Simulation summary

1. barium calcium silicide (BaCaSi) in Pnma: r2SCAN meta-GGA cv at 298 K 0.349 J/g·K
2. lithium tantalum oxide (Li2TaO3) in Fddd: r2SCAN meta-GGA cv at 298 K 0.473 J/g·K
3. cesium cerium copper sulfide (CsCeCuS3) in Cmcm: r2SCAN+rVV10 cv at 298 K 0.324 J/g·K
4. barium aluminum telluride (BaAl2Te4) in P4/nbm: r2SCAN+rVV10 cv at 298 K 0.235 J/g·K
5. sodium lithium yttrium selenide (Na2LiY3Se6) in C2/m: r2SCAN+rVV10 cv at 298 K 0.361 J/g·K
6. VO2F in Cc: r2SCAN meta-GGA cv at 298 K 0.723 J/g·K
7. silver mercury aluminum sulfide (AgHg2AlS4) in I-42m: r2SCAN meta-GGA cv at 298 K 0.274 J/g·K
8. artroeite (PbAl(OH)2F3): r2SCAN+rVV10 cv at 298 K 0.456 J/g·K
9. ScOF in P21/c: r2SCAN meta-GGA cv at 298 K 0.741 J/g·K
10. alpha-NaAlO2: r2SCAN meta-GGA cv at 298 K 0.870 J/g·K
11. CrPTeS3 in C2/m: r2SCAN+rVV10 cv at 298 K 0.423 J/g·K
12. Cu2ZnSiS4 in Pmn21: r2SCAN meta-GGA cv at 298 K 0.501 J/g·K
13. Gd2W2O9 in P-1: r2SCAN meta-GGA cv at 298 K 0.296 J/g·K
14. cesium zinc chloride (Cs3ZnCl5) in I4/mcm: r2SCAN+rVV10 cv at 298 K 0.338 J/g·K
15. AgInSiSe4 in I-4: r2SCAN+rVV10 cv at 298 K 0.286 J/g·K
16. Ho3CuGeS7 in P63: r2SCAN meta-GGA cv at 298 K 0.318 J/g·K